TaV4Ni [Cmmm] / PET-OMat-S (machine-learned potential) / B0 181 GPa
ordered CuGa2PSe1.5S0.5 [C2] / PBEsol / B0 78 GPa
Rb2PdBr2ClI [Amm2] / PET-MAD-S 1.6+D3(BJ) (machine-learned potential) / B0 13 GPa
Pu2Pt [Pnma] / MACE-MPA-0 (machine-learned potential) / B0 73 GPa
Ag2CuSnSe4 [I-42m] / SevenNet-l3i5 (machine-learned potential) / B0 49 GPa
Ti2Ta [P6/mmm] / PBEsol / B0 149 GPa
ordered RhAl0.125Ga0.875 [R3] / PET-OMAD-S+D3(BJ) (machine-learned potential) / B0 198 GPa
Ga3IrMg3Ge2 [P-62m] / MACE-MPA-0 (machine-learned potential) / B0 69 GPa
TaCuLi2Te4 [P-42m] / PET-OMat-S (machine-learned potential) / B0 11 GPa
Zn4Al [C2/m] / PBEsol / B0 86 GPa
InCuAg4 [P4/mmm] / MACE-MPA-0 (machine-learned potential) / B0 73 GPa
Cu3ZnMg2Sr2Si4 [Cm] / PET-OMat-S (machine-learned potential) / B0 65 GPa
melilite-type ZnSr2Ge2OS6 / r2SCAN / B0 49 GPa
AlN [Fm-3m] / HSE06 / B0 281 GPa; vs experiment: bulk modulus = 221 GPa (rock-salt, high-pressure phase, zero-pressure value, energy-dispersive XRD)
SnIn5Au3 [Imm2] / PBEsol / B0 71 GPa
AlAg2Ba [R-3m] / PBEsol / B0 46 GPa
Cd2SnPbP4 [I-4] / PBEsol / B0 61 GPa
Ag2HgBr4 (silver tetrabromomercurate) [I-42m] / PBEsol / B0 11 GPa
La5FeAg2 [Pbam] / PBEsol / B0 44 GPa
Al2BP2As [P3m1] / PET-MAD-S 1.6 (machine-learned potential) / B0 93 GPa
TaCs2Cl4I2 [I4/mmm] / r2SCAN / B0 11 GPa
GaTa4Se4S4 [F-43m] / PET-MAD-S 1.6 (machine-learned potential) / B0 67 GPa
Al3Co2Ti [P4/mmm] / PBEsol / B0 159 GPa
Ge5C3 [I-42m] / PET-OMAD-S+D3(BJ) (machine-learned potential) / B0 143 GPa
ordered MgZn0.75Cd0.25LaIn [P-43m] / PET-MAD-S 1.6 (machine-learned potential) / B0 57 GPa
Al2Ag2Co [R3m] / MACE-MPA-0 (machine-learned potential) / B0 93 GPa
LaOAt [P4/nmm] / PET-MAD-S 1.6+D3(BJ) (machine-learned potential) / B0 33 GPa
MgAl2S4 (magnesium thioaluminate) [I-42m] / PBEsol / B0 44 GPa
Ni4RuSi10 [R-3m] / HSE06 / B0 167 GPa
BeSiP2 [I-42d] / GAM / B0 94 GPa
NaIBr2 [P6_3/mmc] / PET-OMat-S (machine-learned potential) / B0 11 GPa
ScFe2GeC [Cmcm] / SevenNet-l3i5 (machine-learned potential) / B0 133 GPa